Crystal & Space group & System & Method & Remark & Result \\
\hline
hexagonal lanthanum oxide & - & substitutional nickel impurity at the lanthanum site ($\mathrm{Ni_{La}}$), charge -1, spin 1, about C3v symmetry, nucleus: O with 1 Ni at 2.03 Å and 3 La at 2.41 to 2.48 Å, 2.03 Å from the atom with the most spin, mean of 3 alike & r2SCAN on HSE06 geometries & - & ¹⁷O NQCC -2.62 MHz; spin-up minus spin-down electron count in the atom's Voronoi cell 0.056 electrons \\
amorphous InGaZnO_x (In/Ga/Zn molar ratio 1/1/2) & - & O atom (bonded to 2 Ga and 2 Zn; 3.76 Å from the defect) at an O vacancy with one H 4.8 Å away (charge -1; as H on metal; the missing O was bonded to 1 In and 2 Zn; the metals nearest to the vacant site are In at 1.4 Å, Zn at 2.0 Å, Zn at 2.5 Å, Zn at 3.1 Å and Zn at 3.3 Å) & r2SCAN meta-GGA & such values missed their lab check; a learned potential made the glass; metals trap two of the electrons, and in HSE06 such forms are almost never as stable as charge +1 & ¹⁷O QCC (C_Q) 3.19 MHz; asymmetry η$_{Q}$ of the quadrupole coupling tensor 0.24 \\
amorphous Ga-Zn oxide (Ga:Zn = 1:5) & - & Zn atom (bonded to 4 O; 3.47 Å from the defect) at an O vacancy holding one H (charge +1; as H on metal; the missing O was bonded to 1 Ga and 3 Zn; nearest metals Zn at 1.9 Å, Ga at 2.0 Å, Zn at 2.0 Å, Zn at 2.4 Å and Zn at 3.1 Å) & r2SCAN meta-GGA & such values missed their lab check; a learned potential made the glass; the sign means little, as η is near 1 & ⁶⁷Zn quadrupole coupling constant (C_Q) -30.0 MHz; asymmetry η$_{Q}$ of the quadrupole coupling tensor 0.95 \\
fourth transition state in the aqueous cleavage of the Ti-O bond of Ti(OSiH3)2(OH)-OSiH3 (a cluster model of a silicate of Ti) by H2O2 (keeping its O-O bond) & - & 3 further explicit waters, etchant at 1 mol/L, a path on which the metal first binds the new group; at this point: H transfer & B3LYP-D4/C-PCM & - & Ti–O distance to the leaving group 1.856 Å; magnitude of the unstable-mode frequency 526 cm-1 \\
theta-alumina & C2/m & substitutional hafnium impurity at the aluminum site ($\mathrm{Hf_{Al}}$), on the Al site with 6 O neighbours at a mean 1.93 Å, net spin 1 μB at charge 0 and 0 μB at charge -1 & r2SCAN meta-GGA & such values missed their lab check & relaxation energy in charge state 0, from the equilibrium geometry of charge state -1 1.66 eV; Huang–Rhys factor S for relaxation in charge state 0 from the geometry of charge state -1 38; energy of the effective phonon mode at charge 0, 1D configuration coordinate for the 0/-1 transition 37 meV; relaxation energy in charge state -1, from the equilibrium geometry of charge state 0 1.42 eV; Huang–Rhys factor S for relaxation in charge state -1 from the geometry of charge state 0 26; energy of the effective phonon mode at charge -1, 1D configuration coordinate for the 0/-1 transition 47 meV \\
monoclinic HfO2 & P21/c & Ir on Hf's site, charge -2, spin 1/2, about C1 symmetry & DD-PBE0 on HSE06 geometries & this charge is never the stable one & spin population summed over all Hf atoms 0.00 electrons; spin population summed over all Ir atoms 0.82 electrons; spin population summed over all O atoms 0.18 electrons \\
clean diamond(100) in the symmetric-dimer (2×1) structure & - & surface C atom (bonded to 3 C, and to C of the adsorbate; 0.1 Å above the adsorbate-free surface's top heavy atom) beside reacted Hf(NMe2)4 (split into C8H23HfN4 (on C) and H (on C)), coverage 0.99 per nm² & r2SCAN+rVV10 & other products may be lower & smallest bonded C–C distance 1.53 Å; longest C–C bond length 1.61 Å; C–C(adsorbate) bond length 1.53 Å \\
a shorted capacitor of tetragonal (P4mm) PbTiO3 (001) between Al(001) electrodes & - & 16 cation planes thick, ending in TiO2 below and PbO above, fcc Al strained to fit the film, abrupt single-domain model, at the bottom electrode & RPBE on r2SCAN+rVV10 geometries & the same calculation in r2SCAN+rVV10 missed its lab check; carriers spilled into the film in r2SCAN+rVV10, so barriers and fields reflect a pinned band edge, not the interface; an electrode reconstructed; sensitive to the k-mesh; includes any change in the interface's bonding & n-type SBH difference between polarization states (away from minus toward the electrode) 0.36 eV \\